Within LDA on r²SCAN+rVV10 geometries, a capacitor at V = 0 (film: wurtzite Al0.67Sc0.33N (0001), both electrodes: TiN (111) with Ti termination) (8 cation planes thick, ordered alloy with zigzag chains of the rarer cation, rock-salt TiN strained to fit the film, abrupt single-domain model, with 2/3 N added for each outermost cation at its top interface, polarized toward the top interface) (remark: not checked against measurements; the electrode is strained by up to 5.6%; includes any change in the interface's reconstruction) is found to have a formation energy with respect to the stoichiometric interface and N2 at 0 K, without corrections of -2.91 eV per N added.
Within r²SCAN+rVV10, a shorted capacitor of wurtzite Al0.67Sc0.33N (0001) between Pt(111) electrodes (8 cation planes thick, ordered alloy with zigzag chains of the rarer cation, fcc Pt strained to fit the film, abrupt single-domain model, with 1/3 N added for each outermost cation at its top interface, polarized away from the top interface) (remark: not checked against measurements; includes any change in the interface's reconstruction) is found to have a formation energy with respect to the stoichiometric interface and N2 at 0 K, without corrections of 0.80 eV per N added.